First-principles data

Q: What does ωB97M-V//ωB97X-D3(BJ) give for the gas-phase ion-pair formation e⁻ + Te(NH2)(NEt2) → Te(NH2)⁻ + NEt2⁺ (rearranged) + e⁻ (remark: not checked against measurements)?
A: The thermochemical threshold Eth(0 K) is 5.33 eV.

Task: estimate the CCSD(T)//ωB97X-D3(BJ) result for the gas-phase dissociative ionization e⁻ + Zr(vinyl)4 → Zr(vinyl)3 + C2H3⁺ + 2 e⁻ (remark: not checked against measurements).
Answer: thermochemical threshold Eth(0 K) 11.89 eV